{"compound": "ZnNiGaO4", "space_group": "C2/c", "method": "r2SCAN+U and HSE06", "static dielectric constant": 10}
{"compound": "S₃Sb₄Se₃", "space_group": "P2₁/m", "method": "r2SCAN and r2SCAN+rVV10", "static dielectric constant": 62}
{"compound": "chromium niobate", "space_group": "C2/m", "method": "r2SCAN+U and HSE06", "static dielectric constant": 13, "observed": "CrNbO4 (P42/mnm): static permittivity = 22 (ceramic, at 4 GHz)"}
{"compound": "potassium copper niobium selenide KCu₂NbSe₄", "space_group": "Ama2", "method": "r2SCAN and r2SCAN+rVV10", "static dielectric constant": 10}
{"compound": "calcium titanium tin oxide Ca₂TiSn₂O₈", "space_group": "C2/m", "method": "DFT-r2SCAN", "static dielectric constant": 16}
{"compound": "Mo₂SeTe₃", "space_group": "P3m1", "method": "r2SCAN and r2SCAN+rVV10", "static dielectric constant": 16}
{"compound": "barium chromium niobium sulfide Ba₂CrNbS₆", "space_group": "C2/m", "method": "r2SCAN and HSE06", "static dielectric constant": 44}
{"compound": "O₈SiZr₃", "space_group": "I4̄2m", "method": "DFT-r2SCAN", "static dielectric constant": 21}
{"compound": "rubidium tetrafluoroborate", "space_group": "Pnma", "method": "DFT-r2SCAN", "static dielectric constant": 5}
{"compound": "cobalt pyrophosphate", "space_group": "P2₁/c", "method": "r2SCAN+U and HSE06", "static dielectric constant": 9}
{"compound": "BaCaO₄", "space_group": "P1̄", "method": "DFT-r2SCAN", "static dielectric constant": 14}
{"compound": "NiO₆Sr₂Te", "space_group": "I4/m", "method": "r2SCAN+U and HSE06", "static dielectric constant": 14}